PBEsol gives a neutral missing As atom (v(As)) (3-fold site) in AlB5P4As2 (P3m1, no. 156) (supercell size: 36 atoms) a near-Fermi-level density of states (DOS, window half-width ≈ 0.4 eV) of 0.126 states/eV per atom.
r2SCAN+D3(BJ) gives P substituting for Se (P(Se)) (site 2 of 2) in Zr3S3Se2Te (P3m1, no. 156) (7.14% P doping) a near-Fermi-level density of states (DOS, window half-width ≈ 0.4 eV) of 0.166 states/eV per atom.
r2SCAN+SOC gives Sb substituting for Si (8-fold site) in Sc2Pt4AlSi3 (P-4m2) (1 in 12) a near-Fermi-level density of states (DOS, window half-width ≈ 0.4 eV) of 0.475 states/eV per atom.
HSE06 predicts that B substituting for Si (next to 3 Ge and 1 Si) in Sn3Ge5Si4 (Pm) (12.5% B) has a near-Fermi-level density of states (DOS, window half-width ≈ 0.4 eV) of 0.113 states/eV per atom.
HSE06 gives neutral antisite Ta on the Nb sublattice (Ta(Nb)) in ordered Ta0.5Nb0.5W3 (P4/mmm, no. 123) (supercell size: 32 atoms) a near-Fermi-level density of states (DOS, window half-width ≈ 0.4 eV) of 0.336 states/eV per atom.
r2SCAN+SOC gives neutral antisite Zr on the Hf sublattice (Zr(Hf)) in Pd9ZrHf2 (P4/mmm, no. 123) (supercell size: 24 atoms) (remark: doubtful: the average over energy may be far from the value at the Fermi level itself, and can even change the other way) a near-Fermi-level density of states (DOS, window half-width ≈ 0.4 eV) of 0.579 states/eV per atom.
r2SCAN gives Fe substituting for Ge (Fe(Ge)) in β-MoGe2 (I4/mmm, no. 139) (sublattice concentration 1/18) a near-Fermi-level density of states (DOS, window half-width ≈ 0.4 eV) of 0.283 states/eV per atom, a spin polarisation in the vicinity of the Fermi level of 2.48 %, a total spin magnetic moment of the cell of 4.626 μB and a highest spin moment of any atom of 3.352 μB.
PBEsol predicts that a neutral missing Si atom (v(Si)) in IrCa2Si (R3m, no. 160) (supercell size: 28 atoms) has a near-Fermi-level density of states (DOS, window half-width ≈ 0.4 eV) of 0.689 states/eV per atom.
PBEsol predicts that Cr substituting for V (site 2 of 3) in Ba5V5O14 (P-3m1) (1 in 5) has a near-Fermi-level density of states (DOS, window half-width ≈ 0.4 eV) of 0.363 states/eV per atom, a spin polarisation in the vicinity of the Fermi level of 7.93 %, a total spin magnetic moment of the cell of 4.538 μB and a highest spin moment of any atom of 2.040 μB.
BEEF-vdW gives neutral antisite Sc on the Mg sublattice (Sc(Mg)) in InSc2MgN (P4/mmm, no. 123) (supercell size: 30 atoms) a near-Fermi-level density of states (DOS, window half-width ≈ 0.4 eV) of 0.291 states/eV per atom.
PBEsol predicts that C substituting for N (C(N)) in TiZr3N (R-3m, no. 166) (sublattice concentration 1/7) has a near-Fermi-level density of states (DOS, window half-width ≈ 0.4 eV) of 0.938 states/eV per atom.
r2SCAN predicts that Ti3Si2 (P4/mbm, no. 127) has a near-Fermi-level density of states (DOS, window half-width ≈ 0.4 eV) of 0.735 states/eV per atom.
r2SCAN+rVV10 gives ScZrCoGe2 (C2/m) a near-Fermi-level density of states (DOS, window half-width ≈ 0.4 eV) of 0.551 states/eV per atom.
r2SCAN predicts that a neutral missing O atom (Va(O)) (next to 1 Ga, 1 Mg and 2 V) in GaVMgO4 (Imma, no. 74) (supercell size: 28 atoms) (remark: doubtful) has a near-Fermi-level density of states (DOS, window half-width ≈ 0.4 eV) of 0.114 states/eV per atom.
optB88-vdW gives a neutral W-on-Mo antisite (site 2 of 2) in WTiMo2S8 (P3m1) (36-atom cell) a near-Fermi-level density of states (DOS, window half-width ≈ 0.4 eV) of 0.143 states/eV per atom.
vdW-DF3-opt2 gives SnScMg2 (P4/mmm, no. 123) a near-Fermi-level density of states (DOS, window half-width ≈ 0.4 eV) of 0.404 states/eV per atom.
vdW-DF3-opt1 gives Pd5Pt4Ge4 (P-1, no. 2) a near-Fermi-level density of states (DOS, window half-width ≈ 0.4 eV) of 0.347 states/eV per atom.
HSE06 predicts that As substituting for P (As(P)) (8-fold site) in Rh4Y2MgP3 (C222, no. 21) (sublattice concentration 1/9) has a near-Fermi-level density of states (DOS, window half-width ≈ 0.4 eV) of 0.295 states/eV per atom.
HSE06 gives Nb substituting for Ni in γ′-Ni3Al (Pm-3m) (1 in 24) a near-Fermi-level density of states (DOS, window half-width ≈ 0.4 eV) of 0.306 states/eV per atom, a spin polarisation in the vicinity of the Fermi level of 1.89 %, a total spin magnetic moment of the cell of 8.307 μB and a highest spin moment of any atom of 0.743 μB.
PBEsol predicts that Sn3Cu7Pd2 (Imm2, no. 44) has a near-Fermi-level density of states (DOS, window half-width ≈ 0.4 eV) of 0.317 states/eV per atom.
r2SCAN predicts that neutral H in an interstitial position (H(i)) in InCuNi4 (F-43m, no. 216) (supercell size: 24 atoms) (remark: not the ground state; doubtful) has a near-Fermi-level density of states (DOS, window half-width ≈ 0.4 eV) of 0.897 states/eV per atom.
r2SCAN predicts that CuAl3W10Ti2 (Fmm2, no. 42) has a near-Fermi-level density of states (DOS, window half-width ≈ 0.4 eV) of 0.744 states/eV per atom and an alloy formation enthalpy from the P-4m2 parent compounds TiW5Al2 and TiW5Cu2 of 17.05 meV/atom.
HSE06 gives a neutral missing Ni atom (v(Ni)) in NiTiSi (P-62m, no. 189) (supercell size: 27 atoms) a near-Fermi-level density of states (DOS, window half-width ≈ 0.4 eV) of 0.403 states/eV per atom.
r2SCAN gives a neutral missing N atom (v(N)) in Mg2Ca6N (Fm-3m, no. 225) (supercell size: 36 atoms) a near-Fermi-level density of states (DOS, window half-width ≈ 0.4 eV) of 0.790 states/eV per atom.